Computed values

Q: What does PW91 give for the rubidium fluoride RbF (space group Fm$\bar{3}$m) (same cell size and shape as CsF)?
A: The theoretical energy gap is 4.90 eV.
When unstrained RbF (NaCl structure, Fm-3m) is measured, the band gap is 10.3 eV.

Task: estimate the HSE06@PBE result for intermetallic Ba$_{3}$Sn$_{2}$ (space group P4$_{3}$2$_{1}$2) (-1.5% uniaxial deformation along [001], cell otherwise fixed).
Answer: theoretical direct band gap 0.999 eV

Q: What does GGA-PBE give for the tungsten chromium nitride WCrN$_{2}$ (space group P3m1) (same cell size and shape as WMoN$_{2}$) (remark: doubtful)?
A: The Fermi-surface average of v$_{F}$ is 3.110 10⁵ m/s.

Q: What does GGA-PBEsol give for an isolated sheet of HfS$_{2}$Se$_{2}$Sn (strained -1.6% along both in-plane axes)?
A: The mean density of states in a window of roughly ±0.2 eV centred on E$_{F}$ is 0.158 states/eV per atom, the E$_{strained}$ − E$_{unstrained}$ is 5.574 meV atom⁻¹ and the average in-plane stress σ$_{2D}$ (+ tensile, − compressive) is -1.384 N/m.